## GeTiCSn (space group No. 25)
MACE-MPA-0 (machine-learned potential) results
remark: doubtful: it relaxed to a cell whose proportions differ from the given one's by over 8%
arithmetic mean of the Voigt and Reuss shear moduli: 20.83 GPa
E_Hill: 56.72 GPa
Poisson's ratio νH in the Hill approximation: 0.362
isotropic aggregate VP: 4.248 km/s
shear sound speed (polycrystalline): 1.977 km/s
Debye temperature derived from elastic moduli: 246.0 K

## SnGe3Si2N8 (space group Pm)
PET-OMAD-S (machine-learned potential) results
arithmetic mean of the Voigt and Reuss shear moduli: 76.44 GPa
E_Hill: 198.5 GPa
Poisson's ratio νH in the Hill approximation: 0.298
estimated Vickers hardness (empirical correlation): 11.54 GPa
isotropic aggregate VP: 7.394 km/s
shear sound speed (polycrystalline): 3.966 km/s

## Ta3B2Si (space group No. 164)
PET-OMAD-S (machine-learned potential) results
arithmetic mean of the Voigt and Reuss shear moduli: 63.26 GPa
E_Hill: 170.9 GPa
single-crystal elastic constant C11: 296.2 GPa
single-crystal elastic constant C12: 131.2 GPa
single-crystal elastic constant C13: 169.9 GPa
single-crystal elastic constant C33: 205.2 GPa

## cubic Mg2Ge
r²SCAN results
arithmetic mean of the Voigt and Reuss shear moduli: 50.23 GPa
E_Hill: 116.5 GPa
single-crystal elastic constant C11: 125.8 GPa
single-crystal elastic constant C12: 22.63 GPa
single-crystal elastic constant C44: 49.35 GPa
measured: shear modulus = 46.8 GPa (Voigt average from measured stiffnesses), C11 = 118 GPa (single crystal, 298 K, adiabatic), C12 = 23 GPa (single crystal, 298 K, adiabatic), C44 = 47 GPa (single crystal, 298 K, adiabatic)